Crystal	Space group	Theory	Result
Rb$_2$XeF$_8$	Imm2	DFT-r2SCAN	⟨q$_{Bader}$⟩(Rb) 0.93 e; ⟨q$_{Bader}$⟩(Xe) 3.19 e; ⟨q$_{Bader}$⟩(F) -0.63 e
Pd$_6$Cu$_2$Zn	C2/m	DFT-r2SCAN	⟨q$_{Bader}$⟩(Pd) -0.17 e; ⟨q$_{Bader}$⟩(Cu) 0.25 e; ⟨q$_{Bader}$⟩(Zn) 0.54 e
MoO3	Cmcm	r2SCAN+rVV10	⟨q$_{Bader}$⟩(Mo) 2.85 e; ⟨q$_{Bader}$⟩(O) -0.95 e
Cr$_3$Co$_2$N	P4$_1$32	DFT-r2SCAN	⟨q$_{Bader}$⟩(Cr) 0.86 e; ⟨q$_{Bader}$⟩(Co) -0.49 e; ⟨q$_{Bader}$⟩(N) -1.60 e
Ba3CaSb2O6	P-3m1	DFT-r2SCAN	⟨q$_{Bader}$⟩(Ba) 1.48 e; ⟨q$_{Bader}$⟩(Ca) 1.56 e; ⟨q$_{Bader}$⟩(Sb) 1.17 e; ⟨q$_{Bader}$⟩(O) -1.39 e
CHCuN$_7$	P2$_1$2$_1$2$_1$	r2SCAN+rVV10	⟨q$_{Bader}$⟩(Cu) 1.13 e; ⟨q$_{Bader}$⟩(C) 1.09 e; ⟨q$_{Bader}$⟩(N) -0.34 e; ⟨q$_{Bader}$⟩(H) 0.14 e
Fr$_2$KScCl$_6$	Fm$\bar{3}$m	r2SCAN+rVV10	⟨q$_{Bader}$⟩(Fr) 0.90 e; ⟨q$_{Bader}$⟩(K) 0.84 e; ⟨q$_{Bader}$⟩(Sc) 2.02 e; ⟨q$_{Bader}$⟩(Cl) -0.78 e
Y$_3$AlSe$_6$	Cmc2$_1$	r2SCAN+rVV10	⟨q$_{Bader}$⟩(Y) 1.97 e; ⟨q$_{Bader}$⟩(Al) 2.23 e; ⟨q$_{Bader}$⟩(Se) -1.36 e
Na2TlSbS4	P-421c	r2SCAN+rVV10	⟨q$_{Bader}$⟩(Na) 0.87 e; ⟨q$_{Bader}$⟩(Tl) 0.61 e; ⟨q$_{Bader}$⟩(Sb) 1.64 e; ⟨q$_{Bader}$⟩(S) -0.99 e
AuAsF$_6$	Ia$\bar{3}$	DFT-r2SCAN	⟨q$_{Bader}$⟩(Au) 0.86 e; ⟨q$_{Bader}$⟩(As) 3.24 e; ⟨q$_{Bader}$⟩(F) -0.68 e
Cu$_3$SiSe$_4$	I$\bar{4}$2m	DFT-r2SCAN	⟨q$_{Bader}$⟩(Cu) 0.46 e; ⟨q$_{Bader}$⟩(Si) 2.02 e; ⟨q$_{Bader}$⟩(Se) -0.85 e
BaGe$_2$F$_6$	C2/c	DFT-r2SCAN	⟨q$_{Bader}$⟩(Ba) 1.77 e; ⟨q$_{Bader}$⟩(Ge) 1.48 e; ⟨q$_{Bader}$⟩(F) -0.79 e
KCuMnSe$_3$	P2$_1$/m	DFT-r2SCAN	⟨q$_{Bader}$⟩(K) 0.82 e; ⟨q$_{Bader}$⟩(Cu) 0.39 e; ⟨q$_{Bader}$⟩(Mn) 1.19 e; ⟨q$_{Bader}$⟩(Se) -0.80 e
Ba$_2$Fe$_4$AsP$_3$	Amm2	DFT-r2SCAN	⟨q$_{Bader}$⟩(Ba) 1.34 e; ⟨q$_{Bader}$⟩(Fe) 0.54 e; ⟨q$_{Bader}$⟩(As) -1.16 e; ⟨q$_{Bader}$⟩(P) -1.23 e
Ti5Ta2Co2Zn	P4/mbm	DFT-r2SCAN	⟨q$_{Bader}$⟩(Ti) 1.16 e; ⟨q$_{Bader}$⟩(Ta) -0.28 e; ⟨q$_{Bader}$⟩(Co) -1.94 e; ⟨q$_{Bader}$⟩(Zn) -1.35 e
Tl$_2$CeBiS$_4$	P2/m	r2SCAN+rVV10	⟨q$_{Bader}$⟩(Tl) 0.60 e; ⟨q$_{Bader}$⟩(Ce) 1.86 e; ⟨q$_{Bader}$⟩(Bi) 1.35 e; ⟨q$_{Bader}$⟩(S) -1.11 e
GeVI4	C2/m	r2SCAN+U+rVV10	⟨q$_{Bader}$⟩(Ge) 0.75 e; ⟨q$_{Bader}$⟩(V) 1.22 e; ⟨q$_{Bader}$⟩(I) -0.49 e
MgInCl$_3$	Pnma	r2SCAN+rVV10	⟨q$_{Bader}$⟩(Mg) 1.74 e; ⟨q$_{Bader}$⟩(In) 0.81 e; ⟨q$_{Bader}$⟩(Cl) -0.85 e
C4H3N2O3PZn	P21/c	r2SCAN+rVV10	⟨q$_{Bader}$⟩(Zn) 1.39 e; ⟨q$_{Bader}$⟩(C) 0.41 e; ⟨q$_{Bader}$⟩(P) 3.72 e; ⟨q$_{Bader}$⟩(O) -1.52 e; ⟨q$_{Bader}$⟩(N) -1.30 e; ⟨q$_{Bader}$⟩(H) 0.13 e
AuSnPSe$_3$	P$\bar{1}$	r2SCAN+rVV10	⟨q$_{Bader}$⟩(Au) -0.05 e; ⟨q$_{Bader}$⟩(Sn) 0.95 e; ⟨q$_{Bader}$⟩(P) 0.35 e; ⟨q$_{Bader}$⟩(Se) -0.42 e
Hf2RhCu	P4/mmm	DFT-r2SCAN	⟨q$_{Bader}$⟩(Hf) 1.49 e; ⟨q$_{Bader}$⟩(Rh) -1.87 e; ⟨q$_{Bader}$⟩(Cu) -1.10 e
RbYbGaTe$_3$	Cmcm	r2SCAN+rVV10	⟨q$_{Bader}$⟩(Rb) 0.80 e; ⟨q$_{Bader}$⟩(Yb) 1.52 e; ⟨q$_{Bader}$⟩(Ga) 0.58 e; ⟨q$_{Bader}$⟩(Te) -0.97 e
Ba$_4$SrPd$_2$	Ima2	DFT-r2SCAN	⟨q$_{Bader}$⟩(Ba) 0.81 e; ⟨q$_{Bader}$⟩(Sr) 0.41 e; ⟨q$_{Bader}$⟩(Pd) -1.83 e
Ti$_3$Ru$_2$Pd	P4/mmm	DFT-r2SCAN	⟨q$_{Bader}$⟩(Ti) 1.43 e; ⟨q$_{Bader}$⟩(Ru) -1.49 e; ⟨q$_{Bader}$⟩(Pd) -1.31 e
Sr$_3$SnAs$_4$	Pnma	r2SCAN+rVV10	⟨q$_{Bader}$⟩(Sr) 1.43 e; ⟨q$_{Bader}$⟩(Sn) 0.60 e; ⟨q$_{Bader}$⟩(As) -1.23 e
C$_6$H$_8$N$_4$O$_6$S$_2$	C2/c	r2SCAN+rVV10	⟨q$_{Bader}$⟩(C) 0.34 e; ⟨q$_{Bader}$⟩(H) 0.38 e; ⟨q$_{Bader}$⟩(O) -1.39 e; ⟨q$_{Bader}$⟩(N) -0.84 e; ⟨q$_{Bader}$⟩(S) 3.29 e
C$_2$H$_2$N$_4$O$_2$	P2$_1$/c	r2SCAN+rVV10	⟨q$_{Bader}$⟩(C) 1.29 e; ⟨q$_{Bader}$⟩(H) 0.37 e; ⟨q$_{Bader}$⟩(O) -0.48 e; ⟨q$_{Bader}$⟩(N) -0.59 e
Sr$_2$Ni$_3$N$_2$	Cmce	DFT-r2SCAN	⟨q$_{Bader}$⟩(Sr) 1.40 e; ⟨q$_{Bader}$⟩(Ni) 0.04 e; ⟨q$_{Bader}$⟩(N) -1.46 e
Y2PdO4	Pbca	DFT-r2SCAN	⟨q$_{Bader}$⟩(Y) 2.22 e; ⟨q$_{Bader}$⟩(Pd) 0.78 e; ⟨q$_{Bader}$⟩(O) -1.30 e
Ti2Fe5AlB2	P4/mbm	DFT-r2SCAN	⟨q$_{Bader}$⟩(Ti) 1.45 e; ⟨q$_{Bader}$⟩(Fe) -0.59 e; ⟨q$_{Bader}$⟩(Al) 1.63 e; ⟨q$_{Bader}$⟩(B) -0.79 e
EuLuCuS$_3$	Cmcm	DFT-r2SCAN	⟨q$_{Bader}$⟩(Eu) 1.51 e; ⟨q$_{Bader}$⟩(Lu) 1.95 e; ⟨q$_{Bader}$⟩(Cu) 0.39 e; ⟨q$_{Bader}$⟩(S) -1.28 e
Sc$_3$CoNi	Pmmn	DFT-r2SCAN	⟨q$_{Bader}$⟩(Sc) 1.35 e; ⟨q$_{Bader}$⟩(Co) -2.06 e; ⟨q$_{Bader}$⟩(Ni) -1.99 e